an O-vacancy–2H complex near the interface of an amorphous HfO2 overlayer on monolayer WS2 (1.1 Å into the amorphous HfO2 from interface 1) was studied in HISS (remark: one site in one model; the passivant doesn't stay bonded at the defect; the defect moves or rebonds away from this site; the same calculation in HSE06 missed its lab check), where its Fermi level at the +4/+2 charge-state crossover, relative to the monolayer WS2 VBM equals 1.71 eV.